compound	space group	theory	shear modulus μ [GPa]	modulus of elasticity [GPa]
LaNiCuSi2	I-4m2	r²SCAN	73	183
rhombohedral NiPtF₆	R3̄	r2SCAN+rVV10	34	86
orthorhombic Sc₂AuAl₃	Pmm2	r2SCAN+rVV10	67	163
YBiRu2O7	Imma	r²SCAN	88	228
Sr3CdO4	Pm-3m	r2SCAN+rVV10	62	155
Ba2SiS4	Pnma	r²SCAN	16	43
BaMnPF	P4/nmm	r2SCAN+rVV10	37	92
RbUBr6	R-3	r2SCAN+rVV10	6	17
tetragonal LiBa₂ScO₄	P4/mmm	r²SCAN	25	69
monoclinic Cu₂CdSiSe₃S	Cm	r²SCAN	27	72
orthorhombic NdMg₅Ni	Cmcm	GGA-PBEsol	24	62
tetragonal Y₂NiBi₄	P4̄m2	r2SCAN+rVV10	31	82
Ba2ZnTeO6	C2/m	r2SCAN+rVV10	54	142
cubic ordered InSb₀.₂₅As₀.₇₅	P4̄3m	GGA-PBEsol	24	63
triclinic SrGe₇P₁₀	P1	GGA-PBEsol	26	65
rhombohedral Ni₃(O₂)₄	R3̄	r²SCAN	82	207
NaLi6Sn2	Pnnm	r2SCAN+rVV10	23	54
triclinic Li₆Mn₂O₇	P1̄	r²SCAN	81	197
orthorhombic Dy₃Co₃Cu	Cmcm	r²SCAN	34	90
AuCu3-type ScIn₃	Pm3̄m	r²SCAN	24	65
tetragonal SrMg₉Pt₂	I4₁/amd	GGA-PBEsol	19	51
monoclinic SrScF₅	C2/c	r²SCAN	43	112
tetragonal Ag₂HgGeS₄	I4̄2m	r²SCAN	16	44
orthorhombic HfNbB₃	Cmcm	r²SCAN	231	537
orthorhombic HfTaB₃	Cmcm	r²SCAN	240	558
triclinic Hg₈Zn₃ReTe₁₂	P1	r2SCAN+rVV10	14	37
triclinic FeC₃O₃S	P1̄	r2SCAN+rVV10	5	14
monoclinic Gd₅Y₃O₁₂	C2/c	r²SCAN	61	161
cubic CuTeSe	P2₁3	r2SCAN+rVV10	26	70
tetragonal Bi₇Al₁₆NbSe₃₂	I4	r²SCAN	19	45
monoclinic Ta₃VO₈	Cm	r²SCAN	60	159
tetragonal Mg₁₆Co₁₅SnGe₁₆	I4̄2m	r²SCAN	49	124